{"formula": "bare MgO(100)", "case": "ligand transfer O* + SOBr2 → O-SOBr* + Br*, which hands Br to a top Mg atom (originally bonded to 5 O), 1.41 nm² cell", "xc": "transition-state theory on RPBE//r2SCAN+rVV10", "remark": "not checked against measurements; the ligand ends on another atom", "log10 of the reaction rate per free site (s⁻¹) from the gas at 1 Torr and 350 °C": -2.2, "log10 of the surface reaction rate constant in s⁻¹ at 150 °C, from the adsorbed state": 6.7, "log10 of the surface reaction rate constant in s⁻¹ at 250 °C, from the adsorbed state": 7.8, "log10 of the surface reaction rate constant in s⁻¹ at 350 °C, from the adsorbed state": 8.6}
{"formula": "Ru(cyclo[CCHCHCHCHCH]) adsorbed on Ru/Si-terminated CsCl-type RuSi(110) precovered with 14.4 Si per nm²", "case": "surface cell area 0.97 nm²", "xc": "RPBE//rev-vdW-DF2", "remark": "the same calculation in rev-vdW-DF2 missed its lab check on clean surfaces; the surface itself rearranges; it binds differently on the clean surface", "ΔE_ads relative to the clean surface (positive = weaker adsorption) [eV]": -1.65}
{"formula": "rs-GaN with 8.33 cation% Li and 8.33 cation% P", "case": "unstressed, disorder represented by a single Ga40Li4P4N48 quasirandom cell", "xc": "r2SCAN+rVV10", "effective coordination number of Ga": 5.3, "mean bond length around Ga [angstrom]": 2.073, "effective coordination number of P": 4.6, "mean bond length around P [angstrom]": 1.743, "effective coordination number of Li": 5.1, "mean bond length around Li [angstrom]": 2.176}
{"formula": "Pca2₁ Hf0.5Zr0.5O2 with 6.25% Sr on cation sites, compensated by vacancies on 3.12% of O sites", "case": "epitaxially strained to the (001) plane of the polar phase at 0% biaxial strain, in its own lowest-energy orientation, single Hf15Zr15Sr2O62 SQS", "xc": "LDA", "remark": "not checked against measurements", "calculated band-gap energy (counting any defect levels) [eV]": 3.5}
{"formula": "Si3H8 adsorbed on Si-terminated CoSi2(111) precovered with 3.4 ethylcyclopentadienyl (EtCp) per nm²", "case": "surface cell area 1.49 nm²", "xc": "rev-vdW-DF2", "remark": "the layer has a lower arrangement that the search missed", "d_max(Si-H) within the adsorbate [angstrom]": 1.50, "longest Si-Si bond length in the adsorbate [angstrom]": 2.35}
{"formula": "amorphous In-Ga-Zn oxide (In:Ga:Zn = 5:1:6)", "case": "O atom (bonded to 1 In, 1 Ga and 2 Zn; 2.19 Å from the defect) at interstitial H (charge +1; as a hydroxyl; nearest metals Zn at 2.4 Å, Ga at 2.6 Å, Zn at 2.6 Å, Zn at 2.7 Å and In at 2.8 Å)", "xc": "r²SCAN", "remark": "not checked against measurements; a learned potential made the glass; without the cell's charged background, about 0.2 eV higher per unit of positive charge; with the core hole its sign may differ", "initial-state O 1s core-level binding energy shift relative to the O average in the defect-free film [eV]": 0.53, "defect-induced initial-state shift in the O 1s binding energy of the same atom [eV]": 0.08}
{"formula": "clean monoclinic ZrO2(-111) slab", "case": "C atom (bonded to H, 2 C and Mg; one of 3 alike) of intact adsorbed MgCp2, adsorbed at a surface density of 0.75 × 10¹⁴ per cm²", "xc": "r2SCAN ΔSCF on r2SCAN+rVV10 geometries", "remark": "not checked against measurements; partly dissociated, with a bond stretched by over 18%", "C 1s BE shift from Cp2Mg vapor (reference atom: C bonded to H, 2 C and Mg) [eV]": -0.82, "initial-state part of the C 1s binding-energy shift relative to C bonded to H, 2 C and Mg in gas-phase MgCp2 [eV]": 0.46, "CLS_FS of C 1s with respect to C bonded to H, 2 C and Mg in gaseous MgCp2 [eV]": -1.28}
{"formula": "3C-SiC:Be (F-43m, [Be] = 3.0×10²¹ cm⁻³, 6.25% of Si sites)", "case": "ordered neutral dopants, r2SCAN lattice parameters of the pristine host, site symmetry -43m, spin-orbit coupling neglected", "xc": "r²SCAN", "remark": "not checked against measurements; another form is close in energy, and other methods may prefer it", "hole–dopant coupling strength (RMS matrix element × cell volume, Δk = 1.02 Å⁻¹, 0.17 eV from the VBM) [eV Å³]": 69}
{"formula": "vapor-phase protolysis Si(CH3)3(N(CH3)2) + CH3SH -> Si(CH3)3(SCH3) + HN(CH3)2", "xc": "ωB97M-V//ωB97X-D3(BJ)", "H(products) − H(reactants) at 298 K [kJ/mol]": -4.3, "Gibbs free energy of the products relative to the reactants at 100 °C and 1 bar [kJ/mol]": -6.1, "Gibbs free energy of the products relative to the reactants at 200 °C and 1 bar [kJ/mol]": -6.5, "Gibbs free energy of the products relative to the reactants at 300 °C and 1 bar [kJ/mol]": -6.9, "Gibbs free energy of the products relative to the reactants at 400 °C and 1 bar [kJ/mol]": -7.2}
{"formula": "I-adsorbed Nb(110) (θ = 13.0 I/nm², initially adsorbate-free surface)", "case": "reaction I(g) → I(surface), 0.92 nm² surface cell", "xc": "rev-vdW-DF2//r2SCAN+rVV10", "remark": "r2SCAN+rVV10 missed its lab check; a rebuilt layer, which a real surface needn't reach", "average reaction energy from zero to this coverage [eV]": -2.70}
{"formula": "gaseous BH(NMe2)", "case": "name: (dimethylamido)hydridoboron", "xc": "G0W0@ωB97X-D3(BJ)//ωB97X-D3(BJ)", "remark": "not checked against measurements", "vertical ionization energy from occupied level 13 (counted from the HOMO, degenerate levels as one) [eV]": 23.5, "vertical ionization energy from occupied level 14 (counted from the HOMO, degenerate levels as one) [eV]": 28.5}
{"formula": "hexagonal La2O3", "case": "vanadium substituting for lanthanum, net spin moment: 3 μB for charge -1, 4 μB for charge -2, metastable defect configuration for charge -2", "xc": "HSE06", "mass-weighted displacement ΔQ between charge states -1 and -2 [amu^½ Å]": 3.13, "ΔR_max between charge states -1 and -2 [angstrom]": 0.12}
{"formula": "ScF3(100) at its sixfold site", "case": "ligand transfer F* + AlCl(CH3)2 → CH3* + AlFCl(CH3), which hands CH3 to a top Sc atom (originally bonded to 6 F), 1.62 nm² cell", "xc": "rev-vdW-DF2//r2SCAN+rVV10", "remark": "not checked against measurements", "energy of the lowest-energy bound state located relative to the separated reactants [eV]": -2.09, "energy change from the most tightly bound state found to the separated products [eV]": 2.80}
{"formula": "TiSi2(001) (Strukturbericht C54, clean surface)", "case": "C atom (bonded to 3 H and F) of intact adsorbed CH3F, adsorbed at a surface density of 0.64 × 10¹⁴ per cm²", "xc": "r2SCAN+rVV10", "remark": "the thin slab distorts; the surface is metastable, as it has a lower form", "length of the C–H bond [angstrom]": 1.09, "length of the C–F bond [angstrom]": 1.43, "height z (z = 0 at the top heavy atom of the adsorbate-free surface) [angstrom]": 3.2}
{"formula": "interstitial Si near the interface of HfO2/SiO2 on Si(001)", "case": "1.3 Å into the amorphous HfO2 from interface 2, the first interface of SiO2 with HfO2, bonded to 1 Hf + 3 O at charge +2, bonded to 3 O + 1 Si at charge 0", "xc": "HSE06", "remark": "one site in one model; shallow levels aren't counted; includes a wider rearrangement of the stack; its depth differs with its charge", "equilibrium charge state at EF = E_VBM of Si [e]": 2, "stable charge q with the Fermi energy at the bottom of the Si conduction band [e]": 1}
{"formula": "MoP", "sg": "P-6m2, No. 187", "case": "palladium substituting for phosphorus (PdP)", "xc": "r²SCAN", "remark": "not checked against measurements", "Pd impurity formation energy, referenced to bulk Pd and bulk P [eV]": 3.28}